Calculations on Ir3Cd7 in Im-3m (-0.5% biaxial strain in the (111) plane) with PBEsol yield an atomic volume of 20.4 Å3/atom.
With r2SCAN+SOC, we obtain for Sc3CP in Cmcm an atomic volume of 16.6 Å3/atom.